Formula; Symmetry; System; Functional; Remark; Result
near-interface Ga dangling bond with three As back-bonds at Al₂O₃/In₀.₅Ga₀.₅As(110); -; 1.2 Å into the In0.5Ga0.5As from interface 1, the upper (110) face of In0.5Ga0.5As against Al2O3, total charge 0, reaction: Ga-H + H2O → Ga-OH + H2; RPBE; "one path at one site in one model; the products have a lower arrangement; not checked against measurements"; EFS relative to isolated neutral passivated site + H₂O(g) 0.18 eV
β-Ga2O3; C2/m; Fe on Ga's site next to S on O's site, charge +2, spin 5/2, on the O site with 3 Ga at a mean 1.91 Å and the Ga site with 6 O at a mean 2.00 Å, about C1 symmetry, nucleus: S with 1 O at 1.67 Å, 2 Ga at 2.25 to 2.37 Å and 1 Fe at 2.63 Å, part of the defect, 2.63 Å from the atom with the most spin; PBEsol on HSE06 geometries; the isotropic part lacks core polarization; "isotropic component of the sulfur-33 hyperfine interaction 15.5 MHz; uniaxial hyperfine constant (A∥ − a)/2 of sulfur-33 1.86 MHz"